formula & symmetry & case & method & remark & result \\
\hline
the gas-phase reaction MoO2F2 + NH3 → MoO2F(NH2) + HF & - & - & PBE0-D3(BJ) & not checked against measurements & 298 K reaction enthalpy 36.7 kJ mol⁻¹; entropy change of the reaction at 298 K and 1 bar -3 J/(mol K) \\
α-cristobalite SiO₂(101) surface with 4.9 single silanol groups per nm² & - & surface O atom (bonded to H and Si, and to Hf of the adsorbate; level with the adsorbate-free surface's top heavy atom) beside the adsorbed product of the step O-HfCl3* + MeNH2 → O-HfCl2(NHMe)* + HCl (earlier: HfCl4 binds at O-H and loses Cl as HCl), coverage 0.61 per nm² & HSE06 ΔSCF on r²SCAN+rVV10 geometries & its lab check passed, but had no case like this; the product may have lower forms & O 1s XPS binding energy referred to the vacuum level of the surface before adsorption and calibrated to a single measured peak 539.57 eV; O 1s binding energy shift relative to the substrate peak 1.62 eV \\
Ni + Sr system (two neutral atoms in free space) & - & lowest electronic state found, relative to the separate atoms & scalar-relativistic PBE0 & not checked against measurements & interaction energy at a separation of 0.6 Å 957.8 eV; interaction energy at a separation of 0.7 Å 538.5 eV; interaction energy at a separation of 0.8 Å 300.1 eV; interaction energy at a separation of 0.9 Å 173.9 eV; interaction energy at a separation of 1 Å 104.3 eV; interaction energy at a separation of 1.1 Å 63.68 eV \\
hafnium & #194 & glide on (0001) with slip vector 1/3[2-1-10] & PBEsol on r²SCAN geometries & not checked against measurements; the true top may lie between two points & γ_usf, relaxed parallel as well as perpendicular to the slip plane 441 mJ/m² \\
Y-substituted anatase TiO₂ with 4 Y on the Ti sublattice and 2 vacancies on the O sublattice per 8 f.u. & - & lowest arrangement found, stress-free, space group C2/c, the ideal anatase cell's axes a ≤ b & r²SCAN+rVV10 & this method missed its lab check; the anatase cell is probably only metastable; the anatase cell is partly reconstructed & soft-mode frequency (E ∥ a) 319 cm^-1; ω_soft (E ∥ b) 124 cm^-1; c-axis soft-mode frequency 116 cm^-1; Δε_soft/ε_ion along a 0.28; b-axis soft-mode contribution normalized to the b-axis ionic dielectric constant 0.25; ratio of the soft-mode dielectric strength to the ionic permittivity along c 0.13 \\
MnP-type nickel monosilicide & #62 & vacancy-assisted diffusion of substitutional platinum on nickel sites, path: the lowest for long-range travel along one line & RPBE & a rival form or path lies close; not checked against measurements & ΔV_m (> 0 if the migration barrier rises under compression) 3.5 Å³; strain derivative of the migration barrier for biaxial strain in the (001) plane (tensile positive) -2 meV/%; strain sensitivity of the diffusion (migration) barrier, ∂E_m/∂ε, uniaxial stress along [100], tension positive 22 meV/% \\
distorted, bare (100) slab of cubic TaN & - & surface Ta atom (bonded to 5 N, and to C of the adsorbate; 0.7 Å below the adsorbate-free surface's top heavy atom) beside intact adsorbed SiMe3(NHSiMe3), coverage 0.65 per nm² & r²SCAN ΔSCF on r²SCAN+rVV10 geometries & its lab check passed, but had no case like this; the thin slab distorts; the surface is metastable, as it has a lower form; the slab is probably too thin, so it may be 0.4 eV off; at best metastable, as a reacted form is lower & Ta 4f7/2 binding energy shift relative to the substrate peak -0.12 eV; Ta 4f7/2 initial-state shift vs. the substrate line -0.23 eV; final-state (screening) contribution to the Ta 4f7/2 binding energy shift from the substrate line 0.11 eV \\
amorphous oxide with a metal composition of In:Ga:Zn = 1:2:1 & - & Ga atom (bonded to 4 O; 3.44 Å from the defect) at an O vacancy holding one H (charge -1; as H on metal; the missing O was bonded to 1 In, 2 Ga and 1 Zn; nearest metals Ga at 1.6 Å, In at 1.8 Å, Ga at 2.1 Å, Zn at 2.6 Å and Zn at 3.6 Å) & r²SCAN & such values missed their lab check; a learned potential made the glass; metals trap two of the electrons, and in HSE06 such forms are almost never as stable as charge +1 & ⁷¹Ga C_Q -24.1 MHz; EFG asymmetry parameter η 0.75 \\